DFT results

- triclinic C6H10N4O4 (P-1): r²SCAN+rVV10 energy separation between the two highest valence bands 0.20 eV
- orthorhombic AgTaO3: r2SCAN energy separation between the two highest valence bands 0.00 eV
- orthorhombic Na2USe4 (Cmmm): r²SCAN+rVV10 energy separation between the two highest valence bands 0.52 eV
- triclinic K2U3Te4O18 (P-1): r2SCAN energy separation between the two highest valence bands 0.08 eV
- KTlIn2Cl4 (P2/m): r²SCAN+rVV10 energy separation between the two highest valence bands 0.96 eV
- Na2Ra2UO2S4 (P-1): r2SCAN energy separation between the two highest valence bands 0.05 eV
- monoclinic Na2ZrGeTe4 (P2/m): r²SCAN+rVV10 energy separation between the two highest valence bands 0.88 eV
- Dy2ZnS4 (Pnma): r2SCAN energy separation between the two highest valence bands 0.01 eV
- rhombohedral TlAtO3 (R3m): r2SCAN energy separation between the two highest valence bands 0.91 eV
- triclinic C11H9Cl2NO5 (P-1): r²SCAN+rVV10 energy separation between the two highest valence bands 0.02 eV
- trigonal Sr2CaS3 (P-3m1): r²SCAN+rVV10 energy separation between the two highest valence bands 0.00 eV
- Na3TaS4 (Fdd2): r2SCAN energy separation between the two highest valence bands 0.00 eV
- monoclinic C12H13ClN2O3 (P21): r²SCAN+rVV10 energy separation between the two highest valence bands 0.00 eV
- tetragonal Ac2MgGeO6 (P4/mmm): r2SCAN energy separation between the two highest valence bands 0.29 eV
- AgInAl4Te8 (C2): r²SCAN+rVV10 energy separation between the two highest valence bands 0.04 eV
- C12H16N2O5S (P-1): r²SCAN+rVV10 energy separation between the two highest valence bands 0.02 eV
- orthorhombic KSrAs (Pnma): r²SCAN+rVV10 energy separation between the two highest valence bands 0.00 eV
- FeGe4P4 (P1): r2SCAN energy separation between the two highest valence bands 0.09 eV
- CsKPbF6 (P312): r2SCAN energy separation between the two highest valence bands 0.00 eV
- NaBiMgCl6 (P-31c): r²SCAN+rVV10 energy separation between the two highest valence bands 0.00 eV
- orthorhombic Rb2AgSnBr5 (Cmc21): r²SCAN+rVV10 energy separation between the two highest valence bands 0.00 eV
- orthorhombic CaTiO3 (Cmcm): r2SCAN energy separation between the two highest valence bands 0.14 eV
- AgPbSeF (P4/nmm): r2SCAN energy separation between the two highest valence bands 0.52 eV
- tetragonal Be2GeSiAs4 (I-4): r2SCAN energy separation between the two highest valence bands 0.00 eV